Calculated properties

| crystal | space group | system | method | remark | result |
|---|---|---|---|---|---|
| gas-phase reaction Al(NEtMe)3 → Al(NEtMe)2 + NEtMe | - | - | PBE0-D3(BJ) | - | Al-N distance to the leaving ligand in the reactant 1.780 Å; total Wiberg-Mayer bond order to the leaving ligand 0.85; relaxed force constant of the bond that breaks 369 N/m; Bader charge on the leaving ligand in the reactant -0.81 e; electronic dissociation energy to unrelaxed fragments 383 kJ/mol |
| HfZrO4 | Pc | Ti on Hf's site next to interstitial H, an ordered alloy, in its lowest form at each charge | HSE06 | not checked against measurements | transition level above valence band (0/-2) 4.27 eV; pressure coefficient of the transition level's height above the valence band (0/-2) 9 meV/GPa; pressure coefficient of the transition level's depth below the conduction band (0/-2) 2 meV/GPa |
| HF-induced splitting of Ti(OH)3-OTi(OH)3 (TiO2 model cluster) at its Ti–O bond under aqueous conditions | - | explicit solvation by 3 further H2O, 1 mol dm⁻³ etchant, mechanism in which the metal first coordinates the new ligand | ωB97M-V/C-PCM//B3LYP-D4 | this method missed its lab check; includes the metal's uptake of water; the metal may hold too few waters; forms with a further bridge, which can be much lower, were left out | Gibbs energy of the reactant complex relative to the separated reactants (25 °C) 30.6 kJ/mol; Gibbs energy of the first intermediate relative to the separated reactants (with the bond whole and a new group other than water on the metal, 25 °C) -26.7 kJ/mol; Gibbs energy of the second transition state relative to the separated reactants (3 H transfers, 25 °C) 32.7 kJ/mol; Gibbs energy of the second intermediate relative to the separated reactants (with the bond whole and a new group other than water on the metal, 25 °C) 10.4 kJ/mol; Gibbs energy of the third transition state relative to the separated reactants (Ti-O breaks, 25 °C) 16.3 kJ/mol; Gibbs energy of the product complex relative to the separated reactants (25 °C) 6.4 kJ/mol |
| reaction Al(CH3CH(CH2)CH3)(EtCp)* → Al(CH3CH(CH2)CH3)* + (EtCp)* on Al/Ir-terminated IrAl(110) | - | - | harmonic transition-state theory on RPBE//rev-vdW-DF2 | - | log10 of the forward rate constant in s⁻¹ (200 °C) 12.0; log10 of the forward rate constant in s⁻¹ (300 °C) 12.3; log10 of the forward rate constant in s⁻¹ (400 °C) 12.5; log10 of the backward rate constant in s⁻¹ (300 °C, per site at unit coverages) 7.8 |
| wurtzite ZnO with Li on 16.7% of the cation sites and In on 16.7% of the cation sites | - | stress-free, one quasi-random Zn32Li8In8O48 cell | r²SCAN | not checked against measurements | electromechanical coupling kt² 23.3 % |
| gaseous ZnCl2(PH3) | - | name: dichloro(phosphine)zinc | binary-encounter-Bethe (BEB) theory on Hartree-Fock orbitals with an ωB97M-V threshold | not checked against measurements | electron-impact ionization rate coefficient (Maxwellian electrons, kT = 2 eV) 2.8e-16 m³/s; electron-impact ionization rate coefficient (Maxwellian electrons, kT = 3 eV) 2.6e-15 m³/s; electron-impact ionization rate coefficient (Maxwellian electrons, kT = 5 eV) 1.8e-14 m³/s; electron-impact ionization rate coefficient (Maxwellian electrons, kT = 10 eV) 9.5e-14 m³/s |
| Ce-doped antipolar orthorhombic Pbca Hf0.5Zr0.5O2 with 25% of the cation sites occupied by Ce | - | no applied stress, one SQS realization with cell contents Hf12Zr12Ce8O64 | r²SCAN+rVV10 | - | shortest edge of the pseudocubic cell 5.140 Å; middle edge of the pseudocubic cell 5.172 Å; longest edge of the pseudocubic cell 5.310 Å |
| an isolated pair of neutral Ge and Mo atoms | - | lowest electronic state found, classical scattering by the repulsive part of the potential, Mo striking Ge at rest, by laboratory energy | scalar-relativistic r²SCAN | not checked against measurements | nuclear stopping cross section (at 232 eV) 499 eV Å²; nuclear stopping cross section (at 696 eV) 926 eV Å²; nuclear stopping cross section (at 2321 eV) 1660 eV Å²; nuclear stopping cross section (at 6963 eV) 2700 eV Å² |
| aqueous oxidation of the Si-B bond of SiH2(OH)-BH3⁻ (a cluster model of boron-doped silicon) by peracetic acid | - | 3 extra explicit waters, c(etchant) = 1 mol/L, oxidation in one step | PBE0-D3(BJ)/SMD//B3LYP-D4 | this method missed its lab check; the change with temperature is unreliable | log10 of the Eyring rate per bond in s⁻¹ (80 °C, 1 mol/L of etchant) -1.8 |
| freestanding WSe2 monolayer with adsorbed CO2 | - | non-dissociative adsorption, θ = 0.66 nm⁻² | rev-vdW-DF2//r²SCAN+rVV10 | not checked against measurements | adsorption energy (negative if bound) -0.15 eV |
| interstitial Ru in amorphous Si3N4 | - | q = +2, midgap Fermi level, mean over the most stable site in each supercell | r²SCAN+rVV10 on r²SCAN geometries | not checked against measurements; a learned potential made the glass; the guest binds to a flaw of the glass in some cells | solution energy (against bulk Ru) 3.80 eV; solution energy (against a free Ru atom) -2.87 eV |
| interstitial Fe in amorphous SiO2 | - | lowest-energy site per supercell, averaged over supercells | HSE06 on r²SCAN geometries | not checked against measurements; a learned potential made the glass; inside a band | transition level above valence band (+3/+2) -0.59 eV |